DFT results

MgYAuAg (F-43m) was studied in SevenNet-0 (machine-learned potential), where its ΔEf equals -0.56 eV per atom.
MnB3 (C2/m) was studied in PBEsol, where its ΔEf equals -0.27 eV per atom.
MnPd3Pt2 (C2) was studied in HSE06 (remark: not the ground state), where its ΔEf equals -0.41 eV per atom.
Li2SnS3 (Cc) was studied in r²SCAN, where its ΔEf equals -1.07 eV per atom.
Zn2SiF8 (C2/m) was studied in AM05 (remark: doubtful: it includes the strain energy of another functional's geometry), where its ΔEf equals -2.61 eV per atom.
Within HSE06, CaNi4Si6 (I-42m) (remark: doubtful: it includes the strain energy of another functional's geometry) is found to have a ΔEf of -0.37 eV per atom.
Within LAK, Zr6CO2 (P-31m) (remark: doubtful: it includes the strain energy of another functional's geometry) is found to have a ΔEf of -1.49 eV per atom.
Co2Pt4CuAl (Cm) was studied in HSE06 (remark: doubtful: it includes the strain energy of another functional's geometry), where its ΔEf equals -0.47 eV per atom.
Within r²SCAN, Co2Pt2Ni5 (C2/m) is found to have a ΔEf of -0.07 eV per atom.
IrPd2Te6 (P-31m) was studied in vdW-DF2 (remark: doubtful: it includes the strain energy of another functional's geometry), where its ΔEf equals -0.13 eV per atom.
Cu3NiAl6 (Amm2) was studied in HSE06, where its ΔEf equals -0.20 eV per atom.
Within vdW-DF2, NbV3S12 (P1) (remark: doubtful: it includes the strain energy of another functional's geometry) is found to have a ΔEf of -0.75 eV per atom.
Ga3N2P (Cmc21) was studied in PBEsol, where its ΔEf equals -0.41 eV per atom.
Sc2GeTe (R3m) was studied in r²SCAN (remark: doubtful: it includes the strain energy of another functional's geometry), where its ΔEf equals -1.11 eV per atom.
Within HSE06, MgRhSb (F-43m) (remark: doubtful: it includes the strain energy of another functional's geometry) is found to have a ΔEf of -0.66 eV per atom.
Within MACE-MPA-0 (machine-learned potential), Hf4Ru5Sn (P4/mmm) is found to have a ΔEf of -0.69 eV per atom.
ZrNiBi (F-43m) was studied in SCAN+rVV10 (remark: doubtful: it includes the strain energy of another functional's geometry), where its ΔEf equals -0.46 eV per atom.
Tl5In3C6 (Pm) was studied in r²SCAN, where its ΔEf equals 1.27 eV per atom.
Within SevenNet-l3i5 (machine-learned potential), LaRh3In4 (Im-3m) is found to have a ΔEf of -0.12 eV per atom.
Within HSE06, Cs4IrSO3 (Cm) (remark: doubtful: it includes the strain energy of another functional's geometry) is found to have a ΔEf of -1.05 eV per atom.
Within r²SCAN, Ca2Pd2Cu (Fdd2) is found to have a ΔEf of -0.56 eV per atom.
LuPo (Fm-3m) was studied in PBEsol, where its ΔEf equals -0.70 eV per atom.
Within r²SCAN, Co6Pd (R-3m) is found to have a ΔEf of 0.04 eV per atom.
Ba2IrO4 (I4/mmm) was studied in HSE06 (remark: doubtful: it includes the strain energy of another functional's geometry), where its ΔEf equals -1.95 eV per atom.